DFT results

tetragonal TaAs (I4_1md, no. 109) (uniaxial strain ∥ [100]: -2%) was studied in HSE06, where its volume equals 17 Å³ per atom. monoclinic Na2CdGeSe3Te (Cm, no. 8) (using the Ag2CdGeSe3Te cell parameters) was studied in GW (G0W0 from r2SCAN), where its theoretical band gap equals 2.2 eV. Within EV93, C4H9N7 (P21/m) (at 4 GPa) (remark: doubtful) is found to have an electron effective mass of 3.21 electron masses. Ca2LaNbO6 (P21/c) (-1% uniaxial strain along [001]) was studied in r²SCAN, where its longest distance from Nb to its first shell of neighbours equals 2.028 Å and its mean transverse strain equals 0.313 %. Within PBEsol, orthorhombic Ga4AlP3As2 (Imm2, no. 44) is found to have a volume of 21 Å³ per atom. tetragonal B2PAs (I-42d, no. 122) was studied in r2SCAN+rVV10, where its theoretical band gap equals 1.3 eV. Within WC, tetragonal CoAg (P4/nmm, no. 129) is found to have a magnetic moment of 0.8 μB per atom. Within HSE06+D3, monoclinic NbSeBr2 (C2, no. 5) (remark: doubtful) is found to have an electron effective mass of 1.46 electron masses.